First-principles data

formula, symmetry, case, method, remark, result
ion-pair production in the gas phase (e + TeBr2 → TeBr⁺ + Br⁻ + e), -, -, ωB97M-V//ωB97X-D3(BJ), not checked against measurements, 0 K thermochemical threshold energy 7.42 eV
gaseous GeH3, -, name: germyl radical, PBE0-D3(BJ)//ωB97X-D3(BJ), not checked against measurements, vertical ionization energy 8.78 eV; AIE 8.01 eV; EA_vert 0.97 eV; adiabatic electron affinity (EA_a) 1.58 eV; anion vertical electron detachment energy (VEDE) 2.07 eV
reaction Ru(EtCp)(dmpd)(g) + 2 (CH3)3CNH2(g) → Ru(s) + 10 C2H4(g) + 2 HCN(g), -, "dmpd: 2,4-dimethylpentadienyl", RPBE//rev-vdW-DF2, "this method missed its lab check, putting depositions too far uphill", "ZPE-uncorrected reaction energy (electronic energies only) 7.87 eV; ΔG_rxn (200 °C, each gas at 1 bar) -0.21 eV; ΔG_rxn (300 °C, each gas at 1 bar) -1.70 eV; ΔG_rxn (400 °C, each gas at 1 bar) -3.18 eV"
zinc blende GaN with Mg on 16.7% of the cation sites and Si on 16.7% of the cation sites, -, "stress-free, one quasi-random Ga32Mg8Si8N48 cell", DFT-LDA, not checked against measurements, E − Ewz -4.5 meV per formula unit
[TiF7]³⁻(aq), -, "pentagonal bipyramidal, singlet", B3LYP-D4/C-PCM with no outer waters, -, shortest bond distance d(Ti–F) 1.898 Å; largest titanium–fluorine bond distance 1.997 Å
sinoite (disilicon dinitride oxide), -, "missing Si atom, charge -3, spin 1/2, about C1 symmetry, nucleus: N with 3 Si at 1.69 to 1.75 Å, 2.79 Å from the atom with the most spin", HSE06 hybrid DFT, -, ¹⁴N principal hyperfine coupling constant (smallest in magnitude) 1.12 MHz; ¹⁴N principal hyperfine coupling constant (middle by magnitude) 1.14 MHz; largest-magnitude principal value of the ¹⁴N hyperfine tensor 5.97 MHz; core-polarization correction to the ¹⁴N Fermi-contact hyperfine coupling -1.41 MHz
"loss of one I atom from adsorbed SiI3OH to the surface, forming SiI2OH* and I*, on Si-terminated Mo3Si(110)", -, -, rev-vdW-DF2, not checked against measurements, ΔEr (each adsorbed species calculated separately) -0.52 eV
rutile germanium dioxide, "P42/mnm, No. 136", "H in an interstitial position neighboring a missing Ge atom, charge -2, spin 1/2, about Cs symmetry, nucleus: Ge with 6 O at 1.76 to 1.97 Å, 1.91 Å from the atom with the most spin", HSE06 hybrid DFT, the isotropic part lacks core polarization, isotropic hyperfine coupling A_iso of the ⁷³Ge nucleus 10.3 MHz; ⁷³Ge dipolar hyperfine constant T (A∥ = a_iso + 2T) 0.34 MHz
wurtzite-type AlN with scandium substituted on 33.3% of the cation sites, -, "(0001) film at +2% biaxial strain, one quasi-random Al32Sc16N48 cell", DFT (PBEsol), not checked against measurements, "static dielectric constant in the c-plane, strain-clamped 10.26; static dielectric tensor component ε33 at fixed strain 16.49"
cubic gallium phosphide, -, "As incorporated on the Ga sublattice, charge +2, no free-carrier scattering", r²SCAN + T-matrix and Boltzmann transport, this method missed its lab check on dopants that give free carriers; the defect's scattering is probably a little low, defect concentration nd that lowers κL by 10% at 300 K 3.4e+19 cm⁻³; defect concentration nd that lowers κL by 50% at 300 K 5.3e+20 cm⁻³
Si-Si bond oxidation in an aqueous medium with ClO⁻ as the oxidant (silicon represented by a Si(SiH3)F2-SiH3 cluster), -, "3 further explicit waters, etchant at 1 mol/L, multistep oxidation", LC-ωPBE-D3(BJ)/SMD//B3LYP-D4, "this method missed its lab check; no saddle was found, so a constrained structure stands in for it", activation free energy from the separated reactants to the first transition state (Si–O bond formation) at 25 °C 42.0 kJ/mol
perovskite-type SrTiO3, -, "(001) film at +1% biaxial strain, space group Ima2, pseudocubic axes a ≤ b, single domain at 0 K and fixed strain", DFT (PBEsol), "the same calculation in r2SCAN+rVV10 missed its lab check; the cell is polar, so this may be a frozen ferroelectric's response; omits the quantum motion that keeps real SrTiO3 non-polar", cross-plane relative permittivity εr from the D–E chord between ±1 MV/cm 160; electric-field-induced polarisation normal to the film plane at 1 MV/cm 14.06 μC cm⁻²; dielectric energy storage density under a field of 1 MV/cm perpendicular to the film 5.81 J/cm³
amorphous In-Ga-Zn-O (In:Ga:Zn = 2:3:1), -, "O atom (bonded to 1 In, 1 Ga and 1 Zn at 1.82 to 2.10 Å), defect-free, quenched sample 1", HSE06 on r²SCAN geometries, such values missed their lab check; a learned potential made the glass, ¹⁷O C_Q 3.98 MHz
gas-phase reaction Hdmap → CH3N(CH3)CH2CHCH2 + H2O, -, Hdmap: 1-dimethylamino-2-propanol, r²SCAN+rVV10//PBE0-D3(BJ), the same calculation in ωB97M-V missed its lab check on main-group barriers, ΔH‡_298 (single step) 255.6 kJ/mol
monoclinic IGZO (InGaZnO4), "P2/m, No. 10", "Se incorporated on the O sublattice, Ga and Zn ordered in rows, charge 0, on the O site with 1 Ga at 1.94 Å and 3 In at 2.21 to 2.23 Å", r2SCAN meta-GGA, such values missed their lab check, "O 1s binding-energy shift from the defect-free crystal in the initial-state approximation (average of 3 atoms 3.0 Å from the defect center) 0.05 eV; O 1s binding-energy shift from the defect-free crystal in the initial-state approximation (average of 2 atoms 3.1 Å from the defect center) -0.06 eV; initial-state chemical shift of the oxygen 1s binding energy for one atom 3.2 Å from the centre of the defect, referenced to the perfect lattice -0.02 eV; O 1s binding-energy shift from the defect-free crystal in the initial-state approximation (average of 5 atoms 3.3 Å from the defect center) -0.09 eV; initial-state chemical shift of the oxygen 1s binding energy for one atom 4.2 Å from the centre of the defect, referenced to the perfect lattice 0.28 eV; initial-state chemical shift of the oxygen 1s binding energy for one atom 4.6 Å from the centre of the defect, referenced to the perfect lattice 0.17 eV"
clean (111) surface of copper, -, "HfI4 adsorbed on a full inhibitor layer of acetylacetone (enol) (bound by Hacac → C5H7O2* + ½ H2; 2.7 per nm²), 1.48 nm² cell, gas at 10 Pa", transition-state theory on rev-vdW-DF2//r²SCAN+rVV10, not checked against measurements; it binds more strongly between the inhibitors; with estimated vibrations, "log₁₀ of the equilibrium fractional surface coverage of the undissociated molecule at 250 °C, reactions excluded -10.8"
gaseous Co(CO)2(N2), -, name: dicarbonyl(dinitrogen)cobalt, ωB97M-V//ωB97X-D3(BJ), not checked against measurements, adiabatic electron affinity (EA_a) 1.03 eV
one Pt atom on free-standing monolayer h-BN with a six-atom hole (one ring) whose 6 rim atoms each carry one H, -, -, r²SCAN+rVV10, "this method missed its lab check; the highest hop lies on one face, not in the crossing", "transition-state energy relative to the isolated atom, for passage through the sheet -1.33 eV; transition-state energy for passing through the sheet, relative to bulk Pt 4.78 eV; energy relative to an adatom on the pristine sheet at the transition state for passing through 0.38 eV"
Pca2₁ ZrO2 with Lu on 6.25% and Ta on 6.25% of the cation sites, -, "stress-free, one quasi-random Zr28Lu2Ta2O64 cell, uniform polarization reversal with oxygen crossing the cation planes, through Pbcm", r2SCAN meta-GGA, not checked against measurements, ferroelectric switching energy barrier 141.0 meV per formula unit; energy difference between the reversed and initial states at fixed dopant positions -0.3 meV per formula unit; Ps along c (ΔP/2) 68.1 μC cm⁻²
shorted MIM capacitor with a wurtzite Al0.67Sc0.33N(0001) dielectric and Ir(111) electrodes, -, "8 cation planes thick, ordered alloy with zigzag chains of the rarer cation, fcc Ir strained to fit the film, abrupt single-domain model", r²SCAN+rVV10, not checked against measurements, "lower principal misfit strain in the electrode fitted to the film (+ tensile, − compressive) 3.6 %; max. principal electrode strain for lattice matching to the film (tensile > 0) 4.1 %"
cyclo[C(CH2CH3)(SiI)CHCHCHCH]* → EtCp* + SiI* on Si-terminated NiSi2(111), -, -, harmonic transition-state theory on optB88-vdW//rev-vdW-DF2, the same calculation in rev-vdW-DF2 missed its lab check on barriers, log10 of the forward rate coefficient in s⁻¹ at 200 °C 6.9; log10 of the forward rate coefficient in s⁻¹ at 300 °C 8.1; log10 of the forward rate coefficient in s⁻¹ at 400 °C 9.0; log10 of the backward rate constant in site⁻¹ s⁻¹ at 300 °C and unit coverages 7.2
Σ9 (114)[1-10] symmetric tilt grain boundary in bcc Mo, -, "pulled along its normal at 0 K with the lateral lattice held, 36-site bicrystal 4.5 Å across at its narrowest with boundaries 14 Å apart, 520 eV cutoff, strain counted from the clean bicrystal's length", r2SCAN meta-GGA, not fully relaxed, radius of the largest empty sphere between nuclei at 15% strain 2.8 Å; largest lateral slip between neighbouring atoms (at 15% strain) 0.6 Å
amorphous HfO2 on amorphous Al2O3, -, Al atom (bonded to 3 O at 1.83 to 1.87 Å and 1 Hf at 3.09 Å; 1.5 Å from the defect's centre; 1.1 Å into the amorphous Al2O3 from the interface) at an O vacancy (charge -2; 0.5 Å into the amorphous Al2O3 from the interface) in a stack, PBEsol ΔSCF on HSE06 geometries, atoms' shifts narrowly missed their lab check; one small model of the interface; the frozen core made Al's shifts 12% off in test molecules, "Al 2p core-level shift (CLS) referenced to the same atom in the defect-free cell -1.25 eV; Al 2p core-level shift in the initial-state approximation, with respect to the same atom in the absence of the defect -0.53 eV; ΔEB^final(Al 2p), screening term only, vs. the same atom without the defect -0.72 eV"
single adatom of Fe on a one-layer-thick MoS2 sheet, -, -, rev-vdW-DF2, the same calculation in r2SCAN+rVV10 missed its lab check on metal adatoms, energy of adsorption from the free atom (negative for stable adsorption) -2.283 eV